First-principles data

## InGaZnO4 quenched into the amorphous state at 270 K ps⁻¹, In atom (bonded to 6 O at 2.05 to 2.28 Å), defect-free, quenched sample 4
r²SCAN results
remark: such values missed their lab check, which had only other elements; a learned potential made the glass
QCC C_Q for In-115: -246 MHz
asymmetry parameter η of the electric field gradient tensor: 0.54